Simulation summary

formula; symmetry; functional; ΔE_f [eV/atom]
Cd2AuGaTe4; I-42m; r2SCAN+rVV10; -0.4
LaNiPdP2; P4/nmm; r²SCAN; -1.1
BaCa2YPd; P4/mmm; r²SCAN; -0.3
Pt2CuAu; R-3m; r²SCAN; -0.1
RuZr6Se2; P-62m, No. 189; r²SCAN; -0.8
half-Heusler RhMnSb; -; r²SCAN; -0.5
CrO; Cccm, No. 66; r2SCAN+U; -1.9
MnNb2Hf; Immm, No. 71; r²SCAN; 0.0
PdN4H12I8; P21/m, No. 11; r2SCAN+rVV10; -0.3
Ir3Co; P63/mmc, No. 194; r²SCAN; 0.0
CuPuBr6; C2/m; r2SCAN+U+rVV10; -1.1
SnAgZr2; P4/mmm, No. 123; r²SCAN; -0.3